DFT results

Crystal; Case; Theory; Net spin on all the Mg atoms [electrons]; Net spin on all the O atoms [electrons]; Net spin on all the Rh atoms [electrons]
magnesium oxide; rhodium incorporated on the magnesium sublattice (Rh_Mg), charge +2, spin 1/2, about D4h symmetry; HSE06; 0.01; 0.27; 0.73